Calculations on orthorhombic Ca₃Cu₁₂MgSn₁₆O₄₈ (space group Fmm2, No. 42) (element: Mg) with harmonic phonons (r2SCAN, with PBEsol+U's Born charges) yield a root-mean-square displacement of Mg along one axis at 0 K by r2SCAN of 0.0763 Å and a root-mean-square displacement of Mg along one axis at 298 K by r2SCAN of 0.185 Å.